Calculated properties

## vacuum-separated Hf₀.₅Zr₀.₅O₂ (100) slab containing 8 cation planes and constructed from the tetragonal structure (space group P42/nmc), indexed on a 3.6 × 3.6 × 5.2 Å cell, Hf and Zr in alternate planes, at -1.5% biaxial strain, bare
r²SCAN+rVV10 results
remark: not checked against measurements
σ11 for bulk material strained to match the film (axis 1 along the 5.10 Å in-plane cell edge, tension positive): -5.65 GPa
transverse in-plane stress in an equally strained bulk crystal (⊥ to the cell's 5.10 Å side, tension taken as positive): -4.36 GPa
abs(σxy) of the bulk at equal strain (x ∥ 5.10 Å cell edge, xy = film plane): 0.04 GPa